Simulation summary

TaCo3B2 [Imma] by r2SCAN => electrons per atom (filled shells, Ta 5d) 3.9, band centre from the Fermi level (filled shells, Ta 5d) -3.14 eV, electrons per atom (filled shells, Co 3d) 7.8, band centre from the Fermi level (filled shells, Co 3d) -2.42 eV, electrons per atom (filled shells, B 2p) 2.7, band centre from the Fermi level (filled shells, B 2p) -4.78 eV
triclinic Fe1 Ge4 P4 [P1, No. 1] by r2SCAN => electrons per atom (filled shells, Fe 3d) 7.1, band centre from the valence band top (filled shells, Fe 3d) -1.22 eV, electrons per atom (filled shells, Ge 4s) 1.4, band centre from the valence band top (filled shells, Ge 4s) -8.59 eV, electrons per atom (filled shells, Ge 4p) 2.5, band centre from the valence band top (filled shells, Ge 4p) -4.31 eV
monoclinic C2 N1 Sc6 Se3 [C2/m, No. 12] by r2SCAN => electrons per atom (filled shells, Sc 3d) 1.6, band centre from the Fermi level (filled shells, Sc 3d) -3.20 eV, electrons per atom (filled shells, C 2p) 3.5, band centre from the Fermi level (filled shells, C 2p) -2.43 eV, electrons per atom (filled shells, N 2p) 4.3, band centre from the Fermi level (filled shells, N 2p) -3.80 eV
triclinic O12 Pu4 Rb1 [P-1, No. 2] by r²SCAN+U => electrons per atom (filled shells, Rb 4p) 5.9, band centre from the valence band top (filled shells, Rb 4p) -9.35 eV, electrons per atom (filled shells, Pu 6d) 1.4, band centre from the valence band top (filled shells, Pu 6d) -3.91 eV, electrons per atom (filled shells, Pu 5f) 4.8, band centre from the valence band top (filled shells, Pu 5f) -2.09 eV
triclinic F6 Fe4 O1 [P-1, No. 2] by r²SCAN+U => electrons per atom (filled shells, Fe 3d) 6.1, band centre from the valence band top (filled shells, Fe 3d) -3.35 eV, electrons per atom (filled shells, O 2p) 5.3, band centre from the valence band top (filled shells, O 2p) -3.98 eV, electrons per atom (filled shells, F 2p) 5.7, band centre from the valence band top (filled shells, F 2p) -5.42 eV
tetragonal Mo1 Pd12 Sn3 [P4/mmm, No. 123] by r2SCAN => electrons per atom (filled shells, Mo 4d) 5.0, band centre from the Fermi level (filled shells, Mo 4d) -2.93 eV, electrons per atom (filled shells, Pd 4d) 9.3, band centre from the Fermi level (filled shells, Pd 4d) -3.18 eV, electrons per atom (filled shells, Sn 5s) 1.4, band centre from the Fermi level (filled shells, Sn 5s) -7.93 eV
tetragonal Al2 Ir1 Mn4 Ni1 [P-4m2, No. 115] by r2SCAN => electrons per atom (filled shells, Al 3p) 2.8, band centre from the Fermi level (filled shells, Al 3p) -3.79 eV
orthorhombic Au4 Ga4 In3 [Immm, No. 71] by r2SCAN => electrons per atom (filled shells, Ga 4s) 1.3, band centre from the Fermi level (filled shells, Ga 4s) -6.13 eV, electrons per atom (filled shells, Ga 4p) 2.1, band centre from the Fermi level (filled shells, Ga 4p) -3.96 eV
matlockite-type PmOCl by r2SCAN => electrons per atom (filled shells, Pm 5d) 1.2, band centre from the valence band top (filled shells, Pm 5d) -2.03 eV, electrons per atom (filled shells, O 2p) 4.8, band centre from the valence band top (filled shells, O 2p) -1.21 eV, electrons per atom (filled shells, Cl 3p) 5.5, band centre from the valence band top (filled shells, Cl 3p) -1.98 eV
hexagonal Mn1 Po2 Rb2 S6 [P6_3/mcm, No. 193] by r²SCAN+rVV10 => electrons per atom (filled shells, Rb 4p) 6.0, band centre from the valence band top (filled shells, Rb 4p) -11.21 eV, electrons per atom (filled shells, Mn 3d) 5.3, band centre from the valence band top (filled shells, Mn 3d) -2.40 eV, electrons per atom (filled shells, Po 6p) 2.9, electrons per atom (filled shells, S 3p) 4.9
orthorhombic La2 P1 Pd2 Pt6 [Amm2, No. 38] by r2SCAN => electrons per atom (filled shells, Pt 5d) 8.9, band centre from the Fermi level (filled shells, Pt 5d) -3.36 eV, electrons per atom (filled shells, P 3p) 3.5, band centre from the Fermi level (filled shells, P 3p) -5.36 eV
tetragonal Ba1 Ge1 Ru1 Zn2 [P4/mmm, No. 123] by r2SCAN => electrons per atom (filled shells, Ba 5p) 6.0, band centre from the Fermi level (filled shells, Ba 5p) -14.15 eV, electrons per atom (filled shells, Ru 4d) 7.9, band centre from the Fermi level (filled shells, Ru 4d) -2.57 eV, electrons per atom (filled shells, Zn 3d) 10, band centre from the Fermi level (filled shells, Zn 3d) -7.25 eV
CaRh3Ga2 [P6/mmm] by r2SCAN => electrons per atom (filled shells, Rh 4d) 8.5, band centre from the Fermi level (filled shells, Rh 4d) -2.14 eV, electrons per atom (filled shells, Ga 4s) 1.2, band centre from the Fermi level (filled shells, Ga 4s) -6.88 eV, electrons per atom (filled shells, Ga 4p) 2.1, band centre from the Fermi level (filled shells, Ga 4p) -3.23 eV
Sr2Mg3AlSn4 [P-4m2] by r2SCAN => electrons per atom (filled shells, Al 3p) 2.2, band centre from the Fermi level (filled shells, Al 3p) -3.95 eV, electrons per atom (filled shells, Sn 5s) 1.6, band centre from the Fermi level (filled shells, Sn 5s) -7.61 eV, electrons per atom (filled shells, Sn 5p) 3.8, band centre from the Fermi level (filled shells, Sn 5p) -2.58 eV
triclinic C17H16N2O4 [P-1, No. 2] by r²SCAN+rVV10 => electrons per atom (filled shells, C 2p) 2.7, band centre from the valence band top (filled shells, C 2p) -4.95 eV, electrons per atom (filled shells, H 1s) 0.7, band centre from the valence band top (filled shells, H 1s) -5.62 eV, electrons per atom (filled shells, O 2p) 4.4, band centre from the valence band top (filled shells, O 2p) -3.94 eV
monoclinic N1 Pt1 V3 [C2/m, No. 12] by r2SCAN => electrons per atom (filled shells, V 3d) 3.8, band centre from the Fermi level (filled shells, V 3d) -2.23 eV, electrons per atom (filled shells, Pt 5d) 8.8, band centre from the Fermi level (filled shells, Pt 5d) -4.14 eV, electrons per atom (filled shells, N 2p) 4.1, band centre from the Fermi level (filled shells, N 2p) -6.52 eV